Calculated properties

Crystal & Symmetry & Case & Theory & Remark & Result & experimental value \\
\hline
Au5Zn4Ge & P4/mmm & - & r2SCAN & - & formation energy -0.12 eV per atom & - \\
HfTi2B4 & Immm & - & HSE06 & - & theoretical band gap 0.00 eV & - \\
Pb5S2SeTe2 & I4mm & at 0.5 GPa & r2SCAN & - & lattice constant a 4.407 Å; lattice constant c 31.74 Å; density 7.728 g/cm³; mean distance to the nearest neighbour 2.936 Å; shortest distance from Se to its first shell of neighbours 2.873 Å; longest distance from Se to its first shell of neighbours 3.116 Å & - \\
Cu2SnSiP4 & Aem2 & - & r2SCAN & - & volume 19.3 Å³ per atom & - \\
Ag2HgSiS4 & Pmn21 & -4.5% biaxial strain in the (001) plane, other dimensions held & PBE0 & - & theoretical smallest direct gap 2.579 eV; median energy of the optical transitions 7.572 eV & - \\
Mg2Hg2SSe3 & R3m & -1.5% uniaxial strain along [1-100] & PBEsol & - & volume 26.5 Å³ per atom & - \\
Pd4Ag2ZnGa & P4/mmm & - & HSE06 & - & elastic constant C33 167.5 GPa; elastic constant C44 73.81 GPa; Poisson's ratio (Hill average) 0.322; longitudinal speed of sound in a polycrystal 4.378 km/s; transverse speed of sound in a polycrystal 2.241 km/s; elastic Debye temperature 301.3 K & - \\
NiAs-type BaO & P63/mmc & at 12 GPa & GLLB-SC & doubtful & hole mass (harmonic mean over directions) 0.939 m_e & - \\
MoNi5Si6 & P4mm & - & PET-OMat-S (machine-learned potential) & - & bulk modulus 178 GPa & - \\
Fe2CoNi5 & Pmmm & - & PET-OMat-S (machine-learned potential) & - & shear modulus (Hill average) 95.31 GPa; Young's modulus (Hill average) 241.9 GPa; Poisson's ratio (Hill average) 0.269; longitudinal speed of sound in a polycrystal 5.870 km/s; transverse speed of sound in a polycrystal 3.299 km/s; elastic Debye temperature 491.4 K & - \\
InTe2 & P-3m1 & +0.5% biaxial strain in the (10-10) plane & EV93 & - & density of states within about 0.2 eV of the Fermi level 0.609 states/eV per atom; mean Fermi velocity 6.807 10⁵ m/s & - \\
BaAl2O4 & P6322 & +1.2% uniaxial strain along [0001] & PBEsol & - & electron effective mass 0.43 electron masses & - \\
L10 PtMn & - & +2% biaxial strain in the (100) plane & r2SCAN & - & largest spin moment on one atom 4.160 μB; energy relative to the unstrained cell 12.26 meV/atom; mean in-plane stress, positive in tension 6.445 GPa & unstrained PtMn (P4/mmm): ordered moment = 4.3 μB (for Mn, neutron diffraction) \\
MgCd2Zn3S6 & P3m1 & P3m1 order with 21% unlike pairs & PET-MAD-S 1.6+D3(BJ) (machine-learned potential) & - & elastic constant C44 17.77 GPa; highest zone-centre vibration of the computed cell 415.6 cm⁻¹; energy relative to the P3m1 order with 14% unlike pairs 1.476 meV/atom; Poisson's ratio (Hill average) 0.350; longitudinal speed of sound in a polycrystal 4.893 km/s; transverse speed of sound in a polycrystal 2.353 km/s & - \\
Ga5Al3Se7S & P3m1 & - & HSE06+D3 & - & theoretical band gap 1.82 eV & - \\
TiCo4Al3 & I4/mmm & at 9 GPa & GAM & - & volume 11.4 Å³ per atom & - \\